Formula & Symmetry & Case & Functional & Remark & Formation energy [eV per atom] \\
\hline
Cs2K4Co2O5 & P42/mnm & - & PBE+U & - & -1.4 \\
C6 Ta5 V1 & No. 164 & - & PET-OMAD-S (machine-learned potential) & - & -0.6 \\
Cr4ZnSnC2 & P-6m2 & - & LDA & doubtful: it includes the strain energy of another functional's geometry & 0.0 \\
Al1 B1 N2 & No. 12 & - & LDA & doubtful: it includes the strain energy of another functional's geometry & -1.1 \\
Ba2 Co1 Mo1 O6 & No. 123 & - & PW91 & doubtful: it includes the strain energy of another functional's geometry & -2.3 \\
GeSi2O6 & C222 & - & PBE & doubtful: it includes the strain energy of another functional's geometry & -2.4 \\
Pt1 Ru3 & No. 71 & - & PBE & doubtful: it includes the strain energy of another functional's geometry & 0.4 \\
Al2 Ga3 In1 N6 & No. 8 & - & PET-OMAD-S (machine-learned potential) & - & -0.8 \\
ordered Zr$_{0.4}$Ti$_{0.6}$N & No. 71 & - & LDA & doubtful: it includes the strain energy of another functional's geometry & -2.1 \\
ordered W$_{0.5}$Mo$_{0.5}$O$_{3}$ & No. 35 & - & r2SCAN & - & -2.2 \\
Ga1 O3 Sc1 & No. 12 & - & optB88-vdW & doubtful: it includes the strain energy of another functional's geometry & -2.9 \\
Nb2 Ta1 W3 & No. 12 & - & PBEsol & - & -0.1 \\
PtCuAl4 & P4/mmm & - & SevenNet-l3i5 (machine-learned potential) & - & -0.4 \\
Se4 Ta1 W1 & No. 164 & - & PBE+D3(BJ) & - & -0.7 \\
Fe4 In2 La1 Ni5 & No. 127 & - & PBE & - & -0.1 \\
S1 Se1 Zr1 & No. 156 & - & optB88-vdW & - & -1.7 \\
ordered WGe$_{0.5}$Si$_{1.5}$ & No. 39 & - & SCAN & doubtful: it includes the strain energy of another functional's geometry & -0.2 \\
Al1 Bi1 O6 Sc2 & No. 146 & - & WC & doubtful: it includes the strain energy of another functional's geometry & -2.8 \\
Mn1 Mo1 P2 & No. 164 & - & PBEsol & - & -0.7 \\
Ba1 O9 Sr2 Zr3 & No. 123 & - & MACE-MPA-0 (machine-learned potential) & - & -3.4 \\
WReS4 & P-6m2 & - & rev-vdW-DF2 & - & -0.7 \\
Al2 As1 Ga1 N2 & No. 4 & - & PET-OMat-S (machine-learned potential) & - & -0.7 \\
Ni2AlO4 & Fd-3m & - & r2SCAN & - & -1.9 \\
ordered Hg$_{0.5}$Zn$_{0.5}$Se & No. 156 & - & LDA & doubtful: it includes the strain energy of another functional's geometry & -0.4 \\
S1 Se1 W1 & No. 187 & P$\bar{6}$m2 ordering, 5% unlike pairs & PBE+D3(BJ) & - & -0.7 \\
Re1 S2 Te2 W1 & No. 187 & - & LDA & doubtful: it includes the strain energy of another functional's geometry & -0.4 \\
ordered CoGe$_{0.4}$Si$_{0.6}$ & No. 12 & - & LDA & doubtful: it includes the strain energy of another functional's geometry & -0.4 \\
Mn1 O4 V1 & No. 65 & - & PBEsol & - & -2.1 \\
Ag1 Lu1 Nb4 O12 & No. 2 & - & r2SCAN & doubtful: it includes the strain energy of another functional's geometry & -2.8 \\
Ni7 Pd1 & No. 12 & - & r2SCAN & doubtful: it includes the strain energy of another functional's geometry & 0.0 \\
TiNbO4 & P-4m2 & - & PBEsol & - & -2.8 \\
ordered In$_{0.4}$Ga$_{0.6}$P & No. 119 & - & PET-OMat-S (machine-learned potential) & - & -0.3 \\